## bare Ru(0001), C atom (bonded to 3 H and C) of intact adsorbed EtI, coverage 0.99 per nm²
RPBE ΔSCF on r2SCAN+rVV10 geometries results
remark: its lab check passed, but had no case like this; at best metastable, as a reacted form is lower
Fermi-referenced C 1s XPS binding energy calibrated to a single measured peak: 284.82 eV

## Mo(110), with half a layer of O in threefold hollows (2×1), C atom (in C4H10AlO; bonded to 3 H and Al) of reacted AlMe2(OiPr) (split into C4H10AlO (on Mo and O) and CH3 (on Mo)), coverage 0.89 per nm²
r2SCAN ΔSCF on r2SCAN+rVV10 geometries results
remark: its lab check passed, but had no case like this; other products may be lower; the hole is probably overscreened in this small cell
Fermi-referenced C 1s XPS binding energy calibrated to a single measured peak: 284.28 eV

## hydroxylated α-Al2O3(0001) surface with 15.3 bridging OH groups per nm², C atom (bonded to 3 H and C; one of 3 alike) of intact adsorbed GaEt3, coverage 0.73 per nm²
HSE06 ΔSCF on r2SCAN+rVV10 geometries results
remark: its lab check passed, but had no case like this
C 1s binding energy (referenced to the vacuum level of the adsorbate-free surface, calibrated to one measured line): 288.85 eV

## hydroxylated α-cristobalite SiO2(101) (single silanols, 4.9 OH/nm²), C atom (in C3H11HfO6Ti; bonded to 3 H and O; one of 3 alike) of the adsorbed product of the step Hf-O-H* + Ti(OMe)4 → Hf-O-Ti(OMe)3* + MeOH (earlier: HfCl4 binds at O-H and loses Cl as HCl, then H2O replaces the grafted group's Cl with OH, releasing HCl (three times)), coverage 0.61 per nm²
PBEsol ΔSCF on r2SCAN+rVV10 geometries results
remark: its lab check passed, but had no case like this; the product may have lower forms
C 1s binding energy (referenced to the vacuum level of the adsorbate-free surface, calibrated to one measured line): 292.49 eV

## Si(100)-(2×1) with the dangling bond of every dimer atom saturated by one F, C atom (in C4H10Ga; bonded to 3 H and C; one of 2 alike) of reacted GaEt3 (split into C4H10FGa (with F from the slab, with no bond to the surface) and C2H5 (on Si)), coverage 0.85 per nm²
r2SCAN ΔSCF on r2SCAN+rVV10 geometries results
remark: its lab check passed, but had no case like this; other products may be lower
C 1s binding energy (referenced to the vacuum level of the adsorbate-free surface, calibrated to one measured line): 290.54 eV

## amorphous InGaZnO4 surface at a coverage of 6.9 OH per nm², C atom (in C8H25N4Zr; bonded to 3 H and N; one of 8 alike) of reacted Zr(NMe2)4 (turned into C8H25N4Zr (with H from the slab, on Ga and O)), coverage 0.86 per nm²
r2SCAN ΔSCF on r2SCAN+rVV10 geometries results
remark: its lab check passed, but had no case like this; one small patch, and a learned potential made the glass; the surface is metastable, as it has a lower form; other products may be lower
C 1s binding energy (referenced to the vacuum level of the adsorbate-free surface, calibrated to one measured line): 290.37 eV

## monoclinic HfO2(-111) hydroxylated to 2.3 bridged and 2.3 terminal OH groups/nm², C atom (in C4H10O3P; bonded to 2 H and 2 C; one of 2 alike) of reacted BuPO3H2 (split into C4H10O3P (on Hf) and H (on O)), coverage 0.76 per nm²
PBEsol ΔSCF on r2SCAN+rVV10 geometries results
remark: its lab check passed, but had no case like this; other products may be lower
C 1s binding energy (referenced to the vacuum level of the adsorbate-free surface, calibrated to one measured line): 290.49 eV

## bare Ir(111), C atom (bonded to O and 2 C, and to Ir of the surface; C-O 1.40 Å, C-C 1.49 to 1.51 Å, C-surface Ir 2.18 Å) of intact adsorbed acetylacetone (enol), coverage 0.98 per nm²
r2SCAN ΔSCF on r2SCAN+rVV10 geometries results
remark: its lab check passed, but had no case like this
Fermi-referenced C 1s XPS binding energy calibrated to a single measured peak: 285.11 eV

## clean (010)-oriented NiSi surface (Pnma convention, b shorter than a and c), C atom (in C4F5; bonded to 2 C, and to Ni of the surface) of reacted hexafluorobutadiene (split into C4F5 (on Ni and Si) and F (on Si)), coverage 0.89 per nm²
r2SCAN ΔSCF on r2SCAN+rVV10 geometries results
remark: its lab check passed, but had no case like this; the thin slab distorts; the surface is metastable, as it has a lower form; other products may be lower
Fermi-referenced C 1s XPS binding energy calibrated to a single measured peak: 283.10 eV

## amorphous Si3N4 (NH2: 4.3 nm⁻², NH: 4.3 nm⁻²), C atom (in a molecule with no bond to the surface; bonded to H and 2 O) of intact adsorbed HCOOH, coverage 0.86 per nm²
HSE06 ΔSCF on r2SCAN+rVV10 geometries results
remark: its lab check passed, but had no case like this; one small patch, and a learned potential made the glass; the surface is metastable, as it has a lower form; less sure, as electrons probably drifted into a level that the hole pulls down
C 1s binding energy (referenced to the vacuum level of the adsorbate-free surface, calibrated to one measured line): 293.14 eV

## hydroxylated monoclinic ZrO2(-111) surface (4.5 bridging OH/nm²), C atom (bonded to 3 H and Si; one of 3 alike) of intact adsorbed SiMe3(NMe2), coverage 0.75 per nm²
HSE06 ΔSCF on r2SCAN+rVV10 geometries results
remark: its lab check passed, but had no case like this; a bond of the surface opens
C 1s binding energy (referenced to the vacuum level of the adsorbate-free surface, calibrated to one measured line): 289.23 eV